otherwise clean Si(001)-2×1, with its top layer of Ge, band of the Si-H stretch of SiH bonded to two Ge and Si (one mode per cell) at the reacting site after the step SiH2* → SiH* + H* (bridging neighbouring atoms of two dimers in one row (Ge and Ge)), 2.4 nm² cell | r2SCAN+rVV10 (remark: the product may have lower forms) | harmonic wavenumber: 2067 cm-1 | anharmonic wavenumber (Morse estimate): 1979 cm-1 | harmonic wavenumber with D in place of H: 1487 cm-1
InGaZnO$_4$ (amorphous, surface OH: 6.9 nm⁻²), band of the O-H stretch of hydrogen-bonded OH bonded to two Zn (one mode per cell) at the reacting site after the step O-HfCl3* + H2O → O-HfCl2(OH)* + HCl (earlier: HfCl4 binds at O-H and loses Cl as HCl), 1.2 nm² surface cell | rev-vdW-DF2 (remark: such values missed their lab check in r2SCAN+rVV10; one small patch, and a learned potential made the glass; other bonds also changed, which the equation doesn't show; the product may have lower forms) | harmonic wavenumber: 3360 cm-1
wurtzite GaN (space group P63mc), S on N's site next to interstitial F, charge 0, Cs symmetry, local vibrational mode: the 2nd highest of 7, mostly of atoms other than the defect's F | HSE06 at r2SCAN's lattice (remark: may lie within the host's longitudinal optical band) | harmonic wavenumber: 780 cm-1
4H-SiC (space group P63mc), Sc on Si's site next to interstitial O, 4H polytype, charge 0, Cs symmetry, local vibrational mode: the 2nd highest of 2, mostly of atoms other than the defect's O | RPBE at r2SCAN's lattice (remark: may lie within the host's longitudinal optical band) | harmonic wavenumber: 975 cm-1
(101) surface of α-cristobalite SiO$_2$ with 4.9 Q³ silanols/nm², band of the Si-O stretch of OH bonded to Si (mixed with the motion of the slab's own bonds; the higher in wavenumber of 2 such; 2 modes per cell) at the reacting site after the step O-SiMe3* + SiCl4 → O-SiCl3* + SiMe3Cl (earlier: SiMe3(NMe2) binds at O-H and loses NMe2 as HNMe2), 1.6 nm² surface cell | r2SCAN+rVV10 (remark: such values missed their lab check in r2SCAN+rVV10; the product may have lower forms) | harmonic wavenumber (intensity-weighted mean): 986 cm-1 | harmonic wavenumber with D in place of H: 960 cm-1
adsorbate-free Ru(0001), gain peak (mostly the antisymmetric deformation of CH3 bonded to C; the lower in wavenumber of 2 such) in the infrared difference spectrum (after less before, reacting groups only, field normal to the surface, 20 cm-1 line width) of the step SiH3(NiPr2) → SiH3* + NiPr2*, 1.0 nm² surface cell | r2SCAN+rVV10 (remark: such values missed their lab check in r2SCAN+rVV10; the product may have lower forms) | harmonic wavenumber: 1423 cm-1
β-Si$_3$N$_4$(0001) (NH$_2$: 6.0 nm⁻², NH: 6.0 nm⁻²), band of the rock of NH2 bonded to Si (the higher in wavenumber of 2 such; 4 modes per cell) at the reacting site after the step N-MoF5* + N2H4 → N-MoF4(NHNH2)* + HF (earlier: MoF6 binds at N-H and loses F as HF; one surface proton had also moved), 1.5 nm² surface cell | rev-vdW-DF2 (remark: such values missed their lab check in r2SCAN+rVV10; the product may have lower forms) | harmonic wavenumber (intensity-weighted mean): 891 cm-1
OH-covered monoclinic HfO$_2$($\bar{1}$11) (2.3 terminal OH nm⁻², 2.3 bridging OH nm⁻²), band of the bend of OH bonded to Hf (one mode per cell) at the reacting site before the step O-H* + SiCl4 → O-SiCl3* + HCl, 1.3 nm² surface cell | r2SCAN+rVV10 (remark: such values missed their lab check in r2SCAN+rVV10) | harmonic wavenumber: 693 cm-1